Simulation summary

- Mg2Ga5 (#139), r2SCAN-relaxed structure: r2SCAN+SOC mean Fermi velocity 9.54 ×10⁵ m/s
- ordered Hf0.5Zr0.5O2 (#7), W on the Hf site, total magnetic moment 3 μB for q = -1 and 2 μB for q = -2: hybrid DFT (HSE06) (remark: one charge is never the lowest (negative U); such values missed their lab check) relaxation energy (charge -1, from the geometry of charge -2) 1.23 eV, Huang Rhys factor (charge -1, from the geometry of charge -2) 44, effective phonon energy (charge -1, along the -1/-2 configuration coordinate) 23 meV, effective phonon energy (charge -2, along the -1/-2 configuration coordinate) 25 meV
- B2H6 on F-terminated wurtzite ZnO(10-10), 11.9 F per nm², coverage 0.75 per nm², reacted: 1 of its B on 1 O, 1 of its H on 1 Zn, rearranged, and in the adsorbate 1 B-H bond opened, and in the surface 1 Zn-O bond opened and 1 Zn-O bond formed: rev-vdW-DF2//r2SCAN+rVV10 (remark: not checked against measurements; the surface is metastable, as it has a lower form; other products may be lower) reactive adsorption energy from the gas (negative if exothermic) -0.20 eV
- SiO2/Si3N4, O atom (bonded to 2 Si at 1.61 to 1.67 Å with an angle of 125°; 2.3 Å from the defect's centre; 0.8 Å into the amorphous Si3N4 from the interface) at a Si dangling bond (backed by two N and one O) with added Cl (charge 0; 0.1 Å into the amorphous SiO2 from the interface) in a stack: hybrid DFT (HSE06) (remark: one small model of the interface) intrinsic-atomic-orbital (IAO) charge of O (ground state) -0.89 e
- reaction Ti(N(CH3)2)* → Ti(CH3NCH2)* + H* on Al-terminated Al3Ti(110): r2SCAN+rVV10//rev-vdW-DF2 (remark: the same calculation in rev-vdW-DF2 missed its lab check; the program warned about an electronic state; the barrier may be too low, as DFT didn't follow the whole path) activation barrier from the adsorbed reactant 0.81 eV
- clean W(110), reaction Ta(NMe2)5 → Ta(NMe2)4* + NMe2* (Ta(NMe2)5 = pentakis(dimethylamido)tantalum) at a full inhibitor layer of aniline (bound by aniline → C6H6N* + ½ H2; 2.0 per nm²), 1.48 nm² slab cell, gas phase at 10 Pa: transition-state theory on optB88-vdW//r2SCAN+rVV10 (remark: not checked against measurements; with estimated vibrations) log10 of the rate constant of the reaction from the adsorbed state in s⁻¹ (250 °C) -6.4
- Hacac* → acac* + H* on the Rh(111) surface, Hacac: acetylacetone (enol), acac: acetylacetonate: r2SCAN+rVV10//rev-vdW-DF2 (remark: not checked against measurements; the slab's lower magnetic state isn't used) reaction energy (each species adsorbed separately) -0.18 eV
- SiCl3F_ads → SiCl2F_ads + Cl_ads on silicon-terminated TiSi2(111) with the C54 structure: r2SCAN+rVV10//rev-vdW-DF2 (remark: not checked against measurements) reaction energy (each species adsorbed separately) -0.50 eV
- gas-phase dissociative ionization e⁻ + TiCl4(SMe2) → TiCl4⁺ + Me2S + 2 e⁻: ωB97M-V//ωB97X-D3(BJ) (remark: not checked against measurements) thermochemical threshold energy at 0 K 11.81 eV
- loss of H⁻ from gaseous WH2F2⁻ to give WHF2: ωB97M-V//ωB97X-D3(BJ) (remark: not checked against measurements; a ground state's spin is unsure) dissociation energy at 0 K 3.17 eV
- diamond cubic Si (Fd-3m), S on Si's site next to interstitial F, charge +1: DFT (r2SCAN) (remark: such values missed their lab check; one k-point can split like atoms by about 0.3 eV; the frozen core may make Si's shifts 10 to 20% too large) initial-state Si 2p binding-energy shift from the perfect crystal (mean over 2 atoms 2.4 Å from the defect's centre) 1.09 eV, initial-state Si 2p binding-energy shift from the perfect crystal (one atom 2.5 Å from the defect's centre) 1.08 eV, initial-state Si 2p binding-energy shift from the perfect crystal (one atom 2.8 Å from the defect's centre) 0.82 eV, initial-state Si 2p binding-energy shift from the perfect crystal (mean over 5 atoms 3.8 Å from the defect's centre) 0.43 eV, initial-state Si 2p binding-energy shift from the perfect crystal (mean over 3 atoms 4.0 Å from the defect's centre, the lower in value of 2 sorts there) 0.09 eV, initial-state Si 2p binding-energy shift from the perfect crystal (mean over 3 atoms 4.0 Å from the defect's centre, the higher in value of 2 sorts there) 0.23 eV
- HfSiO4 (hafnium(IV) silicate) (#141), Hf vacancy, charge +1, spin 1/2, about C1 symmetry, nucleus: Hf with 8 O at 2.11 to 2.29 Å, 4.22 Å from the atom with the most spin: hybrid DFT (HSE06) (remark: the state is in doubt; the isotropic part lacks core polarization) isotropic ¹⁷⁷Hf hyperfine coupling a -1.31 MHz, axial ¹⁷⁷Hf hyperfine coupling b (A∥ = a + 2b) 0.14 MHz